First-principles data

crystal & symmetry & case & functional & result \\
\hline
orthorhombic Al$_3$Ni$_5$ & #65 & +1% (010) biaxial strain & r2SCAN & density of states within about 0.2 eV of the Fermi energy 0.464 states/eV per atom; strain energy E$_s$ 1.793 meV per atom; average of the two in-plane principal stresses (tension taken as positive) 2.494 GPa \\
rhombohedral WTi$_2$C$_2$ & #160 & - & OFR2 & density of states within about 0.2 eV of the Fermi energy 0.251 states/eV per atom \\
trigonal Ga$_2$Al$_2$N$_3$As & #156 & - & LDA & density of states within about 0.2 eV of the Fermi energy 0.134 states/eV per atom \\
trigonal PtSeTe & #156 & - & optB88-vdW & density of states within about 0.2 eV of the Fermi energy 0.345 states/eV per atom; ⟨v$_F$⟩ 4.801 10⁵ m/s \\
rhombohedral AlTi$_3$Zr$_2$ & #166 & - & PBEsol & density of states within about 0.2 eV of the Fermi energy 1.646 states/eV per atom; modulus of rigidity (Hill average) 38.00 GPa; modulus of elasticity (Hill average) 102.2 GPa; elastic modulus C$_{11}$ 149.0 GPa; elastic modulus C$_{12}$ 96.47 GPa; elastic modulus C$_{13}$ 74.72 GPa \\
tetragonal AlSr & #139 & constrained to the BaAl lattice & HSE06 & density of states within about 0.2 eV of the Fermi energy 0.565 states/eV per atom \\
tetragonal RhCs$_2$ClBr$_5$ & #107 & - & AM05 & density of states within about 0.2 eV of the Fermi energy 0.964 states/eV per atom; DOS spin polarization near E$_F$ -63.15 %; maximum spin magnetic moment on a single atom 0.567 μB \\
WC-type zirconium monosulfide & #187 & -1% (10-10) biaxial strain & GFN1-xTB (tight binding) & density of states within about 0.2 eV of the Fermi energy 1.377 states/eV per atom; ⟨v$_F$⟩ 0.631 10⁵ m/s; strain energy E$_s$ 1.498 meV per atom; average of the two in-plane principal stresses (tension taken as positive) -1.319 GPa \\
C15 Cr$_2$Ti & - & - & WC & density of states within about 0.2 eV of the Fermi energy 0.551 states/eV per atom \\
orthorhombic tungsten diphosphide & - & -1% (001) biaxial strain & HSE06 & density of states within about 0.2 eV of the Fermi energy 0.129 states/eV per atom; strain energy E$_s$ 4.184 meV per atom; average of the two in-plane principal stresses (tension taken as positive) -4.640 GPa \\
Hg4Cu & I4/mmm & - & PBEsol & density of states within about 0.2 eV of the Fermi energy 0.355 states/eV per atom \\
tetragonal GaNiMg & #107 & - & r2SCAN & density of states within about 0.2 eV of the Fermi energy 0.361 states/eV per atom; ⟨v$_F$⟩ 6.132 10⁵ m/s; modulus of rigidity (Hill average) 48.62 GPa; modulus of elasticity (Hill average) 123.7 GPa; elastic modulus C$_{11}$ 133.8 GPa; elastic modulus C$_{12}$ 91.94 GPa \\